Calculated properties

Compound, Case, Functional, Remark, ¹⁷O quadrupole coupling C_Q (eQV_zz/h) [MHz]
amorphous InGaZnO4, "O atom (bonded to 1 In, 1 Ga and 1 Zn at 1.81 to 2.13 Å), defect-free, quenched sample 4", r2SCAN with semicore states, such values missed their lab check; a learned potential made the glass, 4.01